Simulation summary

Ni5Ru4 (I4/mmm, #139); SevenNet-l3i5 (machine-learned potential); ΔE_f 0.16 eV/atom
Co3Ni4Ru (P4/mmm, #123); DFT (r2SCAN); D_calc 9.578 g/cm³; average nearest-neighbor distance ⟨d_NN⟩ 2.474 Å; cell parameter a 2.474 Å; c lattice constant 14.52 Å; average distance from the Ru site to its 12 nearest neighbors 2.560 Å
Ca3Y (Cmmm, #65); optPBE-vdW; D(E) averaged from about 0.2 eV below to about 0.2 eV above E_F 1.794 states/eV per atom; Fermi velocity averaged over the Fermi surface 1.601 10⁵ m/s; total energy with respect to the P4/nmm structure 53.27 meV per atom
Al6Co5 (Immm, #71), under uniaxial strain of +0.8% in the [100] direction; DFT (r2SCAN); longest Al–neighbour distance in the first coordination sphere 2.919 Å; mean transverse normal strain -0.151 %
Ta2Nb3Ag (Cmmm); hybrid DFT (HSE06); V/N 17.8 Å³/atom
Al5GaInP7 (R3m, #160); PET-OMAD-S (machine-learned potential); second-order elastic constant C44 34.98 GPa; ν_H 0.282; H_V (empirical estimate) 6.093 GPa; longitudinal wave velocity of the polycrystalline aggregate 6.635 km s⁻¹; transverse acoustic velocity v_T in polycrystalline form 3.656 km s⁻¹; Debye temperature from elastic constants 439.2 K
Zr4RuSi4 (C2/m); DFT (r2SCAN); average distance from the Ru site to its 4 nearest neighbors 2.388 Å
Ge2Pt2Y (P4/nmm, #129), at 3 GPa; DFT (r2SCAN) (remark: doubtful: it relaxed to a cell whose proportions differ from the given one's by over 8%; without LO-TO splitting); highest phonon wavenumber at q = 0 (without LO–TO splitting) 266 cm^-1
Cu2FeRh (P4/mmm, #123); DFT (r2SCAN); D_calc 9.526 g/cm³; average nearest-neighbor distance ⟨d_NN⟩ 2.540 Å; cell parameter a 3.592 Å; c lattice constant 3.861 Å; average distance from the Cu site to its 12 nearest neighbors 2.605 Å
Cs2H6Pd (Fm-3m, #225), fixed Rb2PdH6 cell; DD-RSH-CAM; computed energy band gap 5.74 eV
Co5Ir4Ni (P4/mmm, #123); SevenNet-0 (machine-learned potential); G_VRH 65.97 GPa; Young's modulus E in the Hill approximation 180.3 GPa; second-order elastic constant C11 379.9 GPa; second-order elastic constant C12 160.0 GPa; second-order elastic constant C13 199.7 GPa; second-order elastic constant C33 223.8 GPa
Ag2Bi2CuFr3 (P-1, #2), P-1-type order, 33% pairs of dissimilar atoms; DFT-PBEsol; electron band mass 0.17 m_0
CoCuP2Sr2 (P-6m2, #187); PET-OMat-S (machine-learned potential); ΔE_f -0.74 eV/atom
CdSnF6 (R-3); r2SCAN0; computed direct band gap 7.430 eV
MoNiPtV (Pmmm, #47); DFT-PBEsol; V/N 13.2 Å³/atom
TlMnF3 (Pm-3m); DFT-PBEsol; maximum local spin moment 4.477 μ_B; vs lab value: ordered moment 4.9 μB (cubic perovskite, for Mn, 4.2 K, neutron diffraction)
Al2Nb5Ti (P-4m2, #115); SevenNet-l3i5 (machine-learned potential) (remark: without LO-TO splitting); highest phonon wavenumber at q = 0 (without LO–TO splitting) 299 cm^-1
Cs2CuKP2Rb2 (R-3m, #166); MACE-MPA-0 (machine-learned potential); bulk modulus B 15 GPa
Fe2Mn5Pt7 (P4/mmm, #123); DFT-PBEsol (remark: not the ground state); V/N 14.3 Å³/atom
MoO3Zn (R3c, #161); DFT (r2SCAN); D(E) averaged from about 0.2 eV below to about 0.2 eV above E_F 0.554 states/eV per atom
Mo2ReS8V (Imm2, #44), biaxial ε_∥ = -1.2%, (010) plane; r2SCAN+D3(BJ) (remark: doubtful); electron band mass 0.68 m_0
RhPt3 (Pm-3m), +1.2% biaxial strain in the (001) plane; PET-OMat-S (machine-learned potential); lowest zone-centre optic mode frequency (negative when imaginary) 111.4 cm^-1
C16H20S2 (P-1, #2), at 1 GPa; rVV10; lowest zone-centre optic mode frequency (negative when imaginary) 58.42 cm^-1
Ir3Mn2Zn (P4/mmm, #123); OFR2 (remark: not the ground state; doubtful: it relaxed to a cell whose proportions differ from the given one's by over 8%); ΔE_f -0.20 eV/atom
FeTaTe2 (P3m1, #156), moments aligned in the same direction; rVV10; magnetic moment per atom 0.22 μB/atom
AlLiO2 (P63/mmc, #194); DFT (r2SCAN); computed energy band gap 4.58 eV
AgAlBr3H (P1, #1); MS2; computed direct band gap 4.359 eV
monoclinic ClKO3; DFT-PBEsol; lowest zone-centre optic mode frequency (negative when imaginary) 52.65 cm^-1; average ε_∞ 2.314; long-wavelength refractive index n_∞ averaged over polarisation directions 1.521; vs lab value: refractive index 1.409 (monoclinic, at 589 nm, lower of two listed indices)
HfZrMoTiO8 (P222); r2SCAN+D3(BJ); magnetic moment per atom 0.17 μB/atom
Pt5TiGe3 (Amm2); PET-OMat-S (machine-learned potential); lowest zone-centre optic mode frequency (negative when imaginary) 48.66 cm^-1
AgCaSi2Zn (I-4m2, #119); HISS; lowest zone-centre optic mode frequency (negative when imaginary) 96.41 cm^-1
Al3AsInSb3 (Amm2, #38); TM; ΔE_f -0.09 eV/atom